r2SCAN meta-GGA run on SrCu3 (No. 166), Ag_Cu center (site 1 of 2), dopant: Ag, 8.33% finished: density of states within about 0.4 eV of the Fermi energy = 0.366 states/eV per atom
HSE06 hybrid DFT run on La2Pd2Si3Ge (No. 38) finished: density of states within about 0.4 eV of the Fermi energy = 0.317 states/eV per atom, ΔH_mix relative to LaPdGe2 (Cmcm) and LaPdSi2 (Cmcm) = -10.62 meV/atom
r2SCAN+SOC run on GaAl2N2P (No. 156), Pb_Al center (site 3 of 4), 1/16 substitution finished: density of states within about 0.4 eV of the Fermi energy = 0.082 states/eV per atom
BEEF-vdW run on Y4HfN5 (No. 87), B_N center (next to 2 Hf and 4 Y), 1/15 substitution finished: density of states within about 0.4 eV of the Fermi energy = 0.128 states/eV per atom
HISS run on CaLaY2Ru (No. 123), V_Ca⁰ center, 30-atom supercell finished: density of states within about 0.4 eV of the Fermi energy = 0.742 states/eV per atom
GGA-PBEsol run on Ba2Ag4Sn3Ge (No. 115), Ag_Sn⁰ center (4-fold site), 30-atom supercell finished: density of states within about 0.4 eV of the Fermi energy = 0.486 states/eV per atom
GGA-PBEsol run on B2 IrAl (No. 221), Ti_Al center, 1/16 substitution (remark: doubtful: the average over energy may be far from the value at the Fermi level itself, and can even change the other way) finished: density of states within about 0.4 eV of the Fermi energy = 0.465 states/eV per atom
GGA-PBEsol run on CaLaIrZn (No. 5) finished: density of states within about 0.4 eV of the Fermi energy = 0.653 states/eV per atom
rev-vdW-DF2 run on Sr3BiO6 (No. 148), Sb_Bi center (site 2 of 2), 1/4 substitution finished: density of states within about 0.4 eV of the Fermi energy = 0.949 states/eV per atom
HSE06 hybrid DFT run on Zr3AlC2 MAX phase, La_Zr center (6-fold site), 1/24 substitution finished: density of states within about 0.4 eV of the Fermi energy = 0.219 states/eV per atom
GGA-PBEsol run on TaNbCAs (No. 187) finished: density of states within about 0.4 eV of the Fermi energy = 0.342 states/eV per atom
BLYP run on SrMgPtGa2 (C2) finished: density of states within about 0.4 eV of the Fermi energy = 0.488 states/eV per atom
vdW-DF2 run on Mo3VS6Se2 (No. 156) finished: density of states within about 0.4 eV of the Fermi energy = 0.172 states/eV per atom, spin polarisation in the vicinity of the Fermi level = -29.24 %, largest on-site spin moment = 0.752 Bohr magnetons
GGA-PBEsol run on CrMn2Ni (Fm-3m) (remark: doubtful) finished: density of states within about 0.4 eV of the Fermi energy = 1.101 states/eV per atom, spin polarisation in the vicinity of the Fermi level = -38.74 %, largest on-site spin moment = 2.389 Bohr magnetons
rMS-RPBEl run on Y2Pt2Pd4B (I4/mmm) finished: density of states within about 0.4 eV of the Fermi energy = 0.358 states/eV per atom
GGA-PBEsol run on La3CrAl3Ge2 (P31m), neutral Cr-on-Al antisite, 27-atom cell (remark: doubtful) finished: density of states within about 0.4 eV of the Fermi energy = 0.490 states/eV per atom, spin polarisation in the vicinity of the Fermi level = -7.76 %, M_tot per cell = 4.784 Bohr magnetons, largest on-site spin moment = 2.978 Bohr magnetons
SOGGA11 run on Zr4FeRu3Co16 (No. 215) finished: density of states within about 0.4 eV of the Fermi energy = 1.431 states/eV per atom, spin polarisation in the vicinity of the Fermi level = -46.34 %, largest on-site spin moment = 2.790 Bohr magnetons
AM05 run on Ru4IrNi2 (No. 156) finished: density of states within about 0.4 eV of the Fermi energy = 1.161 states/eV per atom
DFT-LDA run on TaFeAs (No. 62), V_Ta⁰ center, 24-atom supercell finished: density of states within about 0.4 eV of the Fermi energy = 0.747 states/eV per atom
AM05 run on Y3IrCu2Al3 (No. 189) finished: density of states within about 0.4 eV of the Fermi energy = 0.837 states/eV per atom
r2SCAN meta-GGA run on La2ZnN2 (No. 139), C_N center, 1/10 substitution (remark: doubtful: the cells may differ in a second way, such as a distortion that only some of them made, so their differences needn't come from the stated change) finished: density of states within about 0.4 eV of the Fermi energy = 0.265 states/eV per atom
HSE06 hybrid DFT run on SrPdSb (No. 194), Bi_Sb center, 1/8 substitution finished: density of states within about 0.4 eV of the Fermi energy = 0.668 states/eV per atom
optB88-vdW run on Zr5Ge4 (No. 193) finished: density of states within about 0.4 eV of the Fermi energy = 0.534 states/eV per atom
HSE06 hybrid DFT run on CaNiSi3 (No. 107), Ni_Ca⁰ center, 25-atom supercell finished: density of states within about 0.4 eV of the Fermi energy = 0.267 states/eV per atom
r2SCAN meta-GGA run on LaOs2B2 (No. 70) finished: density of states within about 0.4 eV of the Fermi energy = 0.413 states/eV per atom
HSE06 hybrid DFT run on Mg5Si3 (I4/mcm), Pb substituting for Si (5-fold site), 16.7% Pb finished: density of states within about 0.4 eV of the Fermi energy = 0.276 states/eV per atom
SOGGA run on δ-Pd2Al3 (No. 164), Ag_Pd center, 1/18 substitution finished: density of states within about 0.4 eV of the Fermi energy = 0.234 states/eV per atom
r2SCAN meta-GGA run on Pd3Ni3GeSi5 (No. 99), V_Pd⁰ center (next to 1 Ge and 5 Si), 48-atom supercell finished: density of states within about 0.4 eV of the Fermi energy = 0.292 states/eV per atom
HSE06 hybrid DFT run on Ag3Zn3In (No. 176), In_Zn⁰ center, 28-atom supercell finished: density of states within about 0.4 eV of the Fermi energy = 0.202 states/eV per atom
HSE12s run on Pd2CuIn (P4/mmm), Li substituting for Cu, 1 in 8 finished: density of states within about 0.4 eV of the Fermi energy = 0.212 states/eV per atom
GAM run on V2Pd (No. 129) finished: density of states within about 0.4 eV of the Fermi energy = 1.018 states/eV per atom
r2SCAN meta-GGA run on Rh4Ag5 (No. 139) finished: density of states within about 0.4 eV of the Fermi energy = 1.172 states/eV per atom